| Compound | Space group | System | Method | Remark | Result |
|---|---|---|---|---|---|
| SbNb$_{2}$AsO$_{10}$ | Pm | (001) in-plane biaxial strain of +3.6% | r2SCAN | doubtful | strain energy 28.87 meV atom⁻¹ |
| CoPdNi | P3m1 | (11$\bar{2}$0) in-plane biaxial strain of +3% | EAM (force field) | - | strain energy 17.93 meV atom⁻¹; average of the two in-plane principal stresses (tension taken as positive) 7.450 GPa |
| YLuO$_{3}$ | P3m1 | (11$\bar{2}$0) in-plane biaxial strain of -2% | PBE | - | strain energy 6.909 meV atom⁻¹; average of the two in-plane principal stresses (tension taken as positive) -4.071 GPa |
| Cd$_{4}$ZnSeS$_{4}$ | Cm | +2.4% uniaxial deformation along [010], cell otherwise fixed | PBEsol | - | strain energy 3.545 meV atom⁻¹; applied uniaxial stress (σ > 0 for tension) 2.148 GPa |
| LiAuS | Fddd | (100) in-plane biaxial strain of +2% | PET-OMat-S+D3(BJ) (machine-learned potential) | - | strain energy 3.660 meV atom⁻¹; average of the two in-plane principal stresses (tension taken as positive) 1.369 GPa |
| GaAl$_{4}$As$_{5}$ | R3m | uniaxial strain ε = +1.2% along [0001] | PET-OMat-S (machine-learned potential) | - | strain energy 1.342 meV atom⁻¹; applied uniaxial stress (σ > 0 for tension) 1.484 GPa |
| La2LuAlO6 | R-3 | -1.5% biaxial strain in the (0001) plane | PBE | - | strain energy 6.118 meV atom⁻¹; average of the two in-plane principal stresses (tension taken as positive) -4.858 GPa |
| TiSn$_{2}$SSe$_{5}$ | P3m1 | +3% uniaxial deformation along [11$\bar{2}$0], cell otherwise fixed | PET-OMat-S+D3(BJ) (machine-learned potential) | - | strain energy 6.686 meV atom⁻¹; applied uniaxial stress (σ > 0 for tension) 2.900 GPa |
| WMoSi$_{4}$ | P2 | (001) in-plane biaxial strain of +3% | r2SCAN | doubtful: it includes the strain energy of another functional's geometry | strain energy 22.56 meV atom⁻¹ |
| Hf4ZrCN4 | Imm2 | -2.4% biaxial strain in the (001) plane | r2SCAN | doubtful | strain energy 25.82 meV atom⁻¹ |
| hexagonal lanthanum oxide | P$\bar{3}$m1 | (0001) in-plane biaxial strain of +3%, no out-of-plane cell relaxation | PET-OMAD-S (machine-learned potential) | doubtful: it relaxed to a cell whose proportions differ from the given one's by over 8% | strain energy 28.80 meV atom⁻¹; average of the two in-plane principal stresses (tension taken as positive) 7.802 GPa |
| CdZn5S3Se3 | Cm | -1.5% biaxial strain in the (001) plane, other dimensions held | SevenNet-0 (machine-learned potential) | - | strain energy 4.425 meV atom⁻¹; average of the two in-plane principal stresses (tension taken as positive) -2.132 GPa |
| anatase (titanium dioxide) | - | uniaxial strain ε = +2% along [001] | rigid-ion Morse (force field) | - | strain energy 1.725 meV atom⁻¹; applied uniaxial stress (σ > 0 for tension) 2.365 GPa |
| SiC | I-4m2 | -1% biaxial strain in the (001) plane | PET-OMAD-S (machine-learned potential) | - | strain energy 0.468 meV atom⁻¹; average of the two in-plane principal stresses (tension taken as positive) -0.911 GPa |
| MgZnO$_{2}$ | R3m | (0001) in-plane biaxial strain of +1.2% | rigid-ion Morse (force field) | - | strain energy 2.457 meV atom⁻¹; average of the two in-plane principal stresses (tension taken as positive) 2.730 GPa |
| iron(II) oxide (FeO) | Fm$\bar{3}$m | (001) in-plane biaxial strain of +0.5% | SevenNet-0 (machine-learned potential) | - | strain energy -0.131 meV atom⁻¹; average of the two in-plane principal stresses (tension taken as positive) -0.393 GPa |
| Co2Ni2GeSi3 | Pm | +2.4% biaxial strain in the (001) plane, other dimensions held | PET-OMat-S (machine-learned potential) | - | strain energy 16.42 meV atom⁻¹; average of the two in-plane principal stresses (tension taken as positive) 8.415 GPa |
| SnZr$_{2}$CGe$_{2}$ | I$\bar{4}$m2 | (001) in-plane biaxial strain of -3% | r2SCAN | doubtful | strain energy 10.08 meV atom⁻¹ |
| CuAlPBr | - | sheet, -0.5% biaxial strain in its plane | MACE-MPA-0 (machine-learned potential) | - | strain energy 0.135 meV atom⁻¹; avg. in-plane σ$_{2D}$ (tension > 0) -0.144 N/m |
| ScGe2SbSe5 | P3m1 | -1.5% uniaxial strain along [1-100] | rev-vdW-DF2 | - | strain energy 1.365 meV atom⁻¹; applied uniaxial stress (σ > 0 for tension) -1.173 GPa |
| Zn$_{2}$In$_{2}$O$_{5}$ | P6$_{3}$/mmc | (0001) in-plane biaxial strain of +3%, no out-of-plane cell relaxation | PBEsol | - | strain energy 23.99 meV atom⁻¹; average of the two in-plane principal stresses (tension taken as positive) 9.517 GPa |
| RbLaTiO4 | I4mm | -0.8% biaxial strain in the (100) plane | CHGNet 0.3.0 (machine-learned potential) | - | strain energy 0.791 meV atom⁻¹; average of the two in-plane principal stresses (tension taken as positive) -0.907 GPa |
| PdAuSn8 | C222 | -0.8% uniaxial strain along [010] | PET-MAD-S 1.6 (machine-learned potential) | - | strain energy 0.232 meV atom⁻¹; applied uniaxial stress (σ > 0 for tension) -0.366 GPa |
| CdZnCl$_{4}$ | I$\bar{4}$ | (100) in-plane biaxial strain of -1% | PET-MAD-S 1.6 (machine-learned potential) | - | strain energy 0.230 meV atom⁻¹; average of the two in-plane principal stresses (tension taken as positive) -0.140 GPa |